Calculated properties

According to r2SCAN+U, NaNi3O6 in C2/m has a bulk elastic modulus of 72 GPa. At the r2SCAN level, LaCuSi₂ in Cmcm shows a bulk elastic modulus of 100 GPa. According to r2SCAN, HfTiN₂ in P6₃/mmc has a bulk elastic modulus of 269 GPa. In the lab, Y2Si2O7 (P21/c) shows a bulk modulus of 112 GPa (γ, ceramic). According to r2SCAN, γ-Y₂Si₂O₇ has a bulk elastic modulus of 143 GPa. According to r2SCAN, Th₂CF₂ in P3̄m1 has a bulk elastic modulus of 124 GPa. According to r2SCAN, IrTeSe in Pnma has a bulk elastic modulus of 99 GPa. According to r2SCAN+rVV10, VW2B6 in R-3m has a bulk elastic modulus of 326 GPa. At the r2SCAN level, Cs₂ZrBi₂ in Ibam shows a bulk elastic modulus of 14 GPa.